At the r²SCAN level, Ca2TiO4 [I4/mmm, #139] (remark: without LO-TO splitting) shows a highest phonon wavenumber at q = 0 (without LO–TO splitting) of 623 1/cm.
At the r²SCAN level, CaPdP2O7 [Imma, #74] (remark: without LO-TO splitting) shows a highest phonon wavenumber at q = 0 (without LO–TO splitting) of 1244 1/cm.
According to r²SCAN, K2In2B2P4O16(OH)2 [P-1, #2] (remark: without LO-TO splitting) has a highest phonon wavenumber at q = 0 (without LO–TO splitting) of 3724 1/cm.
According to r²SCAN+rVV10, Ba2CaAl2P4 [C2/m, #12] (remark: without LO-TO splitting) has a highest phonon wavenumber at q = 0 (without LO–TO splitting) of 450 1/cm.
At the r²SCAN+rVV10 level, Al2SbAs [P-4m2] (remark: without LO-TO splitting) shows a highest phonon wavenumber at q = 0 (without LO–TO splitting) of 367 1/cm.
According to r²SCAN, CaCuN [P42/mmc] (remark: without LO-TO splitting) has a highest phonon wavenumber at q = 0 (without LO–TO splitting) of 726 1/cm.
At the r²SCAN+rVV10 level, Cs2Hg3Se4 [Ibam, #72] (remark: without LO-TO splitting) shows a highest phonon wavenumber at q = 0 (without LO–TO splitting) of 240 1/cm.
At the r²SCAN+rVV10 level, SrCaMgAs2 [Cmc21] (remark: without LO-TO splitting) shows a highest phonon wavenumber at q = 0 (without LO–TO splitting) of 304 1/cm.
According to r²SCAN, LiScS2 [R-3m] (remark: without LO-TO splitting) has a highest phonon wavenumber at q = 0 (without LO–TO splitting) of 372 1/cm.
According to r²SCAN+rVV10, Cu3(TeO3)2Br2 [C2/m, #12] (remark: without LO-TO splitting) has a highest phonon wavenumber at q = 0 (without LO–TO splitting) of 801 1/cm.
According to r²SCAN+rVV10, Ba4SnAs4 [P4_2/nmc, #137] (remark: without LO-TO splitting) has a highest phonon wavenumber at q = 0 (without LO–TO splitting) of 215 1/cm.
According to r²SCAN, Zr3NiO [Cmcm, #63] (remark: without LO-TO splitting) has a highest phonon wavenumber at q = 0 (without LO–TO splitting) of 419 1/cm.
According to r²SCAN+U, CaSnVO5 [C2/c, #15] (remark: has imaginary modes; without LO-TO splitting) has a highest phonon wavenumber at q = 0 (without LO–TO splitting) of 826 1/cm.
According to r²SCAN, Sr2InReO6 [P21/c] (remark: without LO-TO splitting) has a highest phonon wavenumber at q = 0 (without LO–TO splitting) of 789 1/cm.
At the r²SCAN level, tetragonal Ba2YCu3O6 [P4/mmm] (remark: without LO-TO splitting) shows a highest phonon wavenumber at q = 0 (without LO–TO splitting) of 631 1/cm.
According to r²SCAN, Ba7Ga(BO3)6 [R-3, #148] (remark: without LO-TO splitting) has a highest phonon wavenumber at q = 0 (without LO–TO splitting) of 1240 1/cm.
According to r²SCAN, tilasite (CaMg(AsO4)F) (remark: without LO-TO splitting) has a highest phonon wavenumber at q = 0 (without LO–TO splitting) of 864 1/cm.
According to r²SCAN, Ba3CuSb2O9 [C2/m, #12] (remark: has imaginary modes; without LO-TO splitting) has a highest phonon wavenumber at q = 0 (without LO–TO splitting) of 706 1/cm.
At the r²SCAN level, NASICON-type rubidium zirconium phosphate (remark: without LO-TO splitting) shows a highest phonon wavenumber at q = 0 (without LO–TO splitting) of 1220 1/cm.
At the r²SCAN level, Cu2ZnSnSeS3 [P1, #1] (remark: without LO-TO splitting) shows a highest phonon wavenumber at q = 0 (without LO–TO splitting) of 333 1/cm.
At the r²SCAN level, LiAg2VO4 [I-4, #82] (remark: without LO-TO splitting) shows a highest phonon wavenumber at q = 0 (without LO–TO splitting) of 810 1/cm.
At the r²SCAN+rVV10 level, tetragonal bismuth(III) oxyiodide (remark: without LO-TO splitting) shows a highest phonon wavenumber at q = 0 (without LO–TO splitting) of 448 1/cm.
According to r²SCAN+U, Mn2FeCr3O8 [R-3m, #166] (remark: without LO-TO splitting) has a highest phonon wavenumber at q = 0 (without LO–TO splitting) of 665 1/cm.
At the r²SCAN level, LiGeNbO5 [Pnma, #62] (remark: without LO-TO splitting) shows a highest phonon wavenumber at q = 0 (without LO–TO splitting) of 959 1/cm.